{"compound": "Sr-doped m-HfO₂ (P21/c), 3.12 cat% Sr, with 1.56% compensating O vacancies", "system": "in-plane cell vectors of the polar phase's (001) plane scaled by -3% biaxial strain, own orientation of lowest energy, one special quasi-random Hf₃₁SrO₆₃ cell", "method": "r²SCAN+rVV10", "effective coordination number around Sr": 5.4, "mean bond distance of Sr to its bonded neighbours [angstrom]": 2.375, "effective coordination number around Hf": 6.5, "mean bond distance of Hf to its bonded neighbours [angstrom]": 2.097, "effective coordination number around O": 3.3, "mean bond distance of O to its bonded neighbours [angstrom]": 2.098}